DFT results

compound	space group	system	functional	remark	electronic density of states near the Fermi level (within about 0.4 eV) [states/eV per atom]
D019 Ti3Sn	P63/mmc	Pt substituting for Sn, 5.56% Pt	HSE	doubtful: the average over energy may be far from the value at the Fermi level itself, and can even change the other way	0.719